Compound & Space group & System & Functional & Remark & Result \\
\hline
MnBiNbO5 & P1 & Sb on the Bi site, 1 in 4 & HSEsol & - & computed widest gap near the Fermi level 3.834 eV; computed gap between filled and empty levels 3.834 eV; net spin moment of the cell 0.000 μB; largest spin moment on one atom 4.375 μB \\
tavorite-type LiNiSO4F & - & - & DFT-r2SCAN & - & largest spin moment on one atom 1.731 μB \\
FeRh2Pt & I-4m2 & (100) surface plane, 7.6 Å film & DFT-r2SCAN & - & computed band gap 0.00 eV \\
HgInAsSe & R3m & - & HISS & - & computed widest gap near the Fermi level 0.528 eV; computed gap between filled and empty levels 0.528 eV \\
bixbyite In2O3 & - & Ag on the In site (site 1 of 2), 1 in 16 & DFT-PBEsol & - & substitution energy 4.79 eV \\
CaHOAt & C2/m & (010) surface plane, 6.2 Å film & DFT-PBEsol & - & surface energy 0.36 J/m² \\
Zr3O2 & R-3c & (10-11) surface, 6.9 Å film & DFT-PBEsol & - & density of states within about 0.2 eV of the Fermi level 0.683 states/eV per atom \\
Y2CrMnO6 & P21/c & (010) surface plane, 5.6 Å film & r²SCAN+rVV10 & not the ground state & magnetic moment 0.70 μB per atom \\
Zn6SeTe5 & Pmm2 & Cd on the Zn site (site 1 of 4), 1 in 12 & DFT-PBEsol & - & substitution energy 0.13 eV \\
hexagonal WSi2 & - & P on the Si site, 1 in 18 & rev-vdW-DF2 & doubtful: it includes the strain energy of another functional's geometry & substitution energy 1.03 eV \\
MnCdAl4O8 & F-43m & - & TM & - & electron effective mass 0.33 electron masses \\
NiCu & - & (001) film, about 8 Å thick ({10-11} on the underlying hexagonal axes), with Ag for the outermost Cu & vdW-DF-cx & - & work function 4.06 eV \\
rammelsbergite (NiAs2) & - & (100) surface plane, 11.8 Å film & DFT-r2SCAN & - & work function 4.84 eV \\
Cu3SbSe4 & I-42m & Li substituting for Cu (site 1 of 2), 1 in 12 & HISS & - & density of states within about 0.4 eV of the Fermi level 0.040 states/eV per atom \\
Ca2TeF2 & Fmmm & - & DFT-r2SCAN & - & volume 19.6 Å³ per atom \\
Ir3Cu & P4/mmm & Rh substituting for Ir (next to 12 Ir), 16.7% Rh & LAK & - & density of states within about 0.4 eV of the Fermi level 0.924 states/eV per atom \\